| Crystal | Case | Theory | Remark | Areal density of contacts from the film's Hf to the electrode's Ru [per nm²] | Shortest length of contacts from the film's Hf to the electrode's Ru [Å] | Mean length of contacts from the film's Hf to the electrode's Ru [Å] |
|---|---|---|---|---|---|---|
| a shorted capacitor of polar (Pca21) Hf0.5Zr0.5O2 (001) between Ru(0001) electrodes | 8 cation planes thick, ordered alloy, hcp Ru strained to fit the film, abrupt single-domain model, polarization counted from cubic fluorite, at the interface that the polarization points away from | r2SCAN+rVV10 | not checked against measurements; the electrode is strained by up to 5.9% | 12.6 | 3.08 | 3.54 |